At the PBE0-D3(BJ) level, the gas-phase reaction VBr → V + Br shows a length of the V-Br bond to the dissociating ligand before dissociation of 2.371 Å, a total Wiberg-Mayer bond index to the leaving ligand of 0.76, an inverse compliance constant of the breaking bond of 171 N/m, a q_Bader(leaving ligand) in the reactant of -0.68 e and a non-ZPE-corrected dissociation energy to fragments in their unrelaxed geometries of 413 kJ/mol.